{"formula": "Cu2ZnO4", "sg": "R3m", "case": "neutral O vacancy (site 1 of 4), 28-atom cell", "xc": "DFT (LDA)", "DOS within ~0.4 eV of E_F [states/eV per atom]": 0.620}
{"formula": "NbNiCuAl", "sg": "F-43m", "xc": "DFT-PBEsol", "C44 [GPa]": 89.24, "VRH Poisson's ratio": 0.365, "isotropic aggregate V_P [km/s]": 5.846, "aggregate shear-wave velocity V_S [km/s]": 2.698, "Debye temperature from elastic constants [K]": 381.3}
{"formula": "SrPdIn4", "sg": "P21/m, No. 11", "case": "Ni_Pd center, 1 out of 4", "xc": "DFT-PBEsol", "DOS within ~0.4 eV of E_F [states/eV per atom]": 0.394}
{"formula": "BaZn2GeSi", "sg": "I4mm, No. 107", "case": "neutral Vac_Ge center, 25 atoms per supercell", "xc": "hybrid DFT (HSE06)", "DOS within ~0.4 eV of E_F [states/eV per atom]": 0.198}
{"formula": "VMo6", "sg": "R-3m", "xc": "DFT (r2SCAN)", "atomic volume [Å³/atom]": 15.3}
{"formula": "Ag2Te2S", "sg": "C2/m, No. 12", "xc": "DFT-PBEsol", "atomic volume [Å³/atom]": 26.1}
{"formula": "Ga3BNAs3", "sg": "P1, No. 1", "xc": "DFT (r2SCAN)", "lattice parameter along the a axis [Å]": 3.685, "lattice parameter b [Å]": 6.298, "cell length c [Å]": 6.427}
{"formula": "Mg2ScZn", "sg": "I4/mmm", "case": "(100) surface, 4.5 Å film", "xc": "SOGGA", "remark": "doubtful: it includes the strain energy of another functional's geometry", "E_surf [J m⁻²]": 1.16}
{"formula": "ordered Zn0.25Hg0.75Se", "sg": "Cm, No. 8", "xc": "Stillinger-Weber (force field)", "VRH shear modulus G [GPa]": 21.09, "Hill Young's modulus E_H [GPa]": 56.16, "maximum zone-centre vibrational frequency of the computational cell [cm⁻¹]": 299.6, "ΔH_mix relative to ZnSe (P63mc) and HgSe (P63mc) [meV atom⁻¹]": 12.54, "VRH Poisson's ratio": 0.332, "isotropic aggregate V_P [km/s]": 3.311}
{"formula": "Ti2CN", "sg": "P-1, No. 2", "case": "Si_C center (site 1 of 2), 1 out of 6", "xc": "DFT (LDA)", "remark": "doubtful: it includes the strain energy of another functional's geometry", "ΔE_sub [eV]": 4.03}
{"formula": "SrCu2Sn2", "sg": "P-1, No. 2", "xc": "WC", "DOS within ~0.4 eV of E_F [states/eV per atom]": 0.385}
{"formula": "TiIr2Ga", "sg": "P4/mmm", "case": "Hf substituting for Ti, 1 in 8", "xc": "SevenNet-0 (machine-learned potential)", "ΔE_sub [eV]": -0.07}
{"formula": "AgSnMnTe3", "sg": "P21/m", "case": "(100) surface, 15.1 Å film", "xc": "hybrid DFT (HSE06)", "DOS within ~0.2 eV of E_F [states/eV per atom]": 0.238, "electron spin polarization in an energy window around E_F [%]": 82.04, "largest local magnetic moment (spin contribution) [μB]": 4.356}
{"formula": "ScAl2", "sg": "P6/mmm", "case": "(11-20) surface, 8.9 Å film", "xc": "DFT-PBEsol", "E_surf [J m⁻²]": 1.41}
{"formula": "CsAlTe2", "sg": "C2/c", "xc": "hybrid DFT (HSE06)", "formation energy per atom [eV/atom]": -0.99}
{"formula": "Fe2Au4Pd3", "sg": "C2/m", "xc": "PET-OMat-S (machine-learned potential)", "Debye temperature from elastic constants [K]": 219.0}
{"formula": "RbMgRhCl6(11-20) surface", "sg": "P312, No. 149", "case": "12.5 Å slab", "xc": "TM", "IP [eV]": 6.59}
{"formula": "ordered RbCl0.8I0.2", "sg": "C2/m, No. 12", "xc": "DFT-PBEsol", "Debye temperature from elastic constants [K]": 155.5}
{"formula": "MoSi2-type Cr2Al", "case": "Zr_Al center, 1 out of 9", "xc": "PBEsol+SOC", "DOS within ~0.4 eV of E_F [states/eV per atom]": 0.794}
{"formula": "Ta2RuPt(001) surface", "sg": "C2/m, No. 12", "case": "4.8 Å slab", "xc": "hybrid DFT (HSE06)", "WF [eV]": 4.80}
{"formula": "ordered Mg0.5Cd0.5I2", "sg": "R-3m, No. 166", "case": "Cu_Cd center, 1 out of 4", "xc": "r2SCAN+D3(BJ)", "lattice parameter along the a axis [Å]": 4.175, "cell length c [Å]": 41.39, "average of the 6 shortest interatomic distances from the doping site [Å]": 2.865, "volumetric strain based on volume per atom [%]": -1.524}
{"formula": "CoNi2Al2", "sg": "R-3m", "xc": "MACE-MPA-0 (machine-learned potential)", "VRH shear modulus G [GPa]": 65.24, "Hill Young's modulus E_H [GPa]": 171.4, "C11 [GPa]": 247.6, "C12 [GPa]": 105.3, "C13 [GPa]": 84.65, "C33 [GPa]": 340.8}
{"formula": "NaCuC2", "sg": "P4/mmm, No. 123", "xc": "DFT (r2SCAN)", "atomic volume [Å³/atom]": 17.0}
{"formula": "YBiO3", "sg": "R-3, No. 148", "xc": "hybrid DFT (HSE06)", "lattice parameter along the a axis [Å]": 6.007, "cell length c [Å]": 14.84, "ρ_calc [g/cm3]": 7.430, "⟨d_NN⟩ [Å]": 2.223, "minimum distance between any two atoms [Å]": 2.222}